Computed values

Compound; System; Functional; Remark; Result
W at the coincidence interface of Ru(0001) with N-terminated WC-type TaN(0001); one solute atom per 1.01 nm², matched at 16:13 surface cells, rotated by 13.9°, TaN strained by 2.2% and 2.2%; r²SCAN; "not checked against measurements; an idealized interface, with no sites tried inside the TaN; may not be fully relaxed; the fracture surfaces are metastable"; free-surface segregation energy from a substitutional site in bulk Ru (negative if bound) (solute on the Ru fracture surface) -0.43 eV
Sn at the symmetric [1-210] tilt grain boundary with (10-11) boundary plane in hcp Ru; 1 solute atom per 0.66 nm²; r²SCAN; not checked against measurements; free-surface segregation energy from a substitutional site in bulk Ru (negative if bound) (solute left where the cleavage finds it) -2.27 eV